First-principles data

LDA gives a free-standing 2D crystal of tin disulfide (2L, θ = 180°, S aligned over a deeper S atom) a theoretical minimum direct band gap of 1.574 eV.
GGA-PBEsol predicts that a free-standing 2D crystal of MoSeTe (two monolayers in the same orientation, selenium above tellurium) has a theoretical minimum direct band gap of 0.848 eV.
HSE predicts that a sheet of InGaS2 has a theoretical minimum direct band gap of 3.072 eV.
r²SCAN+rVV10 gives a free-standing 2D crystal of molybdenum disulfide a theoretical minimum direct band gap of 1.904 eV.
HSE06@PBE gives a free-standing 2D crystal of Bi₂Se₂Te (bilayer, parallel stacking, Se over Se) a theoretical minimum direct band gap of 1.581 eV.
HSE06@PBE gives a free-standing 2D crystal of molybdenum ditelluride (bilayer, parallel stacking, Te over Te) (remark: doubtful: the step to a band edge, which was taken from another method's bands, may not hold here) a theoretical minimum direct band gap of 1.621 eV.
HSEsol predicts that a free-standing 2D crystal of SnSSe (bilayer, parallel stacking, Se over Se) has a theoretical minimum direct band gap of 1.878 eV.
HSE gives a free-standing 2D crystal of WSeTe (two monolayers stacked with a 180° twist, tellurium above tungsten) a theoretical minimum direct band gap of 1.404 eV.
HSE03 predicts that a free-standing 2D crystal of indium monosulfide (double layer, 180° relative rotation, S facing a hollow of the other layer) has a theoretical minimum direct band gap of 2.072 eV.
LDA (VWN) predicts that a sheet of WS2 (two layers, turned 180°, S over S) has a theoretical minimum direct band gap of 1.915 eV.
HSE06@PBE gives a free-standing 2D crystal of gallium(II) sulfide (two monolayers stacked with a 180° twist, sulfur above gallium) a theoretical minimum direct band gap of 3.134 eV.
PBE0@PBE gives a free-standing 2D crystal of BiSbSe₂Te (two monolayers in the same orientation, selenium above tellurium) a theoretical minimum direct band gap of 1.483 eV.